Formula, Space group, System, Method, Remark, Result
reaction Ni(dmap)2* → Ni(CH3N(CH3)CH2C(CH3)O)(dmap)* + H* on Ni/Si-terminated NiSi(111), -, dmap: 1-dimethylamino-2-propoxide, harmonic transition-state theory on optB88-vdW//rev-vdW-DF2, the same calculation in rev-vdW-DF2 missed its lab check on barriers, "log10 of the rate constant of the forward reaction in s⁻¹ at 200 °C -6.7; log10 of the rate constant of the forward reaction in s⁻¹ at 300 °C -3.4; log10 of the rate constant of the forward reaction in s⁻¹ at 400 °C -1.0; log10 k_b (s⁻¹ per site, unit coverages) at 300 °C 1.3"
a single Ni adatom on Ir(111) under 1.5% of biaxial compression, -, -, GGA-PBEsol, not checked against measurements, "E_d (hopping, easiest direction) 0.212 eV"
"hydroxylated α-cristobalite SiO2(101) (single silanols, 4.9 OH/nm²)", -, "band of the symmetric C-H stretch of CH3 bonded to Si (3 modes per cell) at the reacting site before the step O-SiMe3* + GaMe3 → O-GaMe2* + SiMe4 (earlier: SiMe3(NMe2) binds at O-H and loses NMe2 as HNMe2), 1.6 nm² cell", rev-vdW-DF2, -, average bond length for the stretching mode 1.103 Å
(001)-oriented m-HfO2 (P21/c) between two iridium (110) electrodes shorted to each other, -, "8 cation planes thick, clamped to the polar phase's lattice, twofold axis a along the polar phase's long axis, fcc Ir strained to fit the film, abrupt single-domain model", RPBE on r²SCAN+rVV10 geometries, the same calculation in HSE06 missed its lab check, two-interface average electron barrier Φ_e 1.95 eV; hole Schottky barrier φ_p (top and bottom interface average) 2.29 eV
t-phase Hf0.5Zr0.5O2 (space group P42/nmc) with 9.38 cation% Ga and 9.38 cation% P, -, "stress-free, one quasi-random Hf13Zr13Ga3P3O64 cell", r²SCAN+rVV10, "the tetragonal cell is distorted, and is tetragonal only on average", mean Z* of Ga 3.38 e; mean Z* of Hf 5.22 e; mean Z* of Zr 5.31 e; mean Z* of P 4.11 e; mean Z* of O -2.49 e
ion-pair production in the gas phase (e + Sc(NCO)3 → Sc(NCO)2⁺ + NCO⁻ + e), -, -, CCSD(T)//ωB97X-D3(BJ), not checked against measurements, thermodynamic threshold (T = 0 K) 8.64 eV
otherwise H-covered Si(110), -, "reaction CH3* + H* → CH4(g) (recombinative desorption) at two top atoms that face each other across a trough (Si-CH3 and Ge-H), 1.25 nm² cell", HSE06-D3(BJ)//r²SCAN+rVV10, "its k-points omit Γ, so the gap may be too wide", computed energy gap of the unreacted thin slab including surface states 2.50 eV; position of the slab's highest filled level on the vacuum scale prior to the reaction step -5.41 eV; E_LUMO of the slab vs. vacuum (before the step) -2.92 eV; computed E_LUMO − E_HOMO of the thin slab in the TS configuration (surface states counted) 1.87 eV; computed post-reaction bandgap of the thin slab with surface states included and any volatile product desorbed 1.42 eV; highest occupied level of the slab relative to the vacuum level after the reaction and removal of any gaseous product -5.24 eV
rutile SnO2, #136, "Ta substitutional on Sn adjacent to a Zn substitutional on Sn, in its lowest form at each charge", HSEsol, the supercell may bias an open shell's anisotropy; not checked against measurements, "linear strain dependence of the formation energy under in-plane biaxial tension on (001), defect charge +1, Fermi level pinned at the valence band edge -19 meV/%; rate of change of the formation energy with uniaxial-stress tensile strain along [100], q = +1, Fermi energy at the valence band edge, lowest value over orientations -10 meV/%; formation energy change per unit tensile strain under [100] uniaxial stress, highest value over orientations, q = +1, E_F at the valence band maximum 2 meV/%"
single Ir adatom at an A step (with a square microfacet) of fcc Co(111), -, -, transition-state theory on r²SCAN+rVV10 with RPBE's prefactor, this method missed its lab check on barriers, "downhill hop rate across the step edge, per path, 25 °C 3e-10 s⁻¹; downhill hop rate across the step edge, per path, 100 °C 7.3e-06 s⁻¹; downhill hop rate across the step edge, per path, 250 °C 0.73 s⁻¹; downhill hop rate across the step edge, per path, 400 °C 440 s⁻¹"
monoclinic HfO2, P21/c, "C on O's site next to Lu on Hf's site, charge +2, spin 1/2, on the O site with 3 Hf at a mean 2.08 Å, about C1 symmetry, nucleus: Lu with 6 O at 2.13 to 2.28 Å and 1 C at 2.65 Å, part of the defect, 2.65 Å from the atom with the most spin", PBEsol on HSE06 geometries, the isotropic part lacks core polarization, isotropic hyperfine constant a_iso of lutetium-175 -8.00 MHz; anisotropic ¹⁷⁵Lu hyperfine constant b (A∥ = a + 2b) 1.56 MHz
the reaction Hf(CH3)(Cp)* → Hf(Cp)* + CH3* on Si-terminated HfSi(210) (axes b < c < a), -, -, harmonic transition-state theory on rev-vdW-DF2, this method missed its lab check on barriers, "log10 of the rate constant of the forward reaction in s⁻¹ at 200 °C -1.8; log10 of the rate constant of the forward reaction in s⁻¹ at 300 °C 0.8; log10 of the rate constant of the forward reaction in s⁻¹ at 400 °C 2.6; log10 k_b (s⁻¹ per site, unit coverages) at 300 °C 9.7"
electron-impact cracking of TiCl3(NCO) gas to TiCl3⁺ + NCO + 2e⁻, -, -, CCSD(T)//ωB97X-D3(BJ), not checked against measurements; some of this molecule's thresholds have a large triples correction, thermodynamic threshold (T = 0 K) 13.05 eV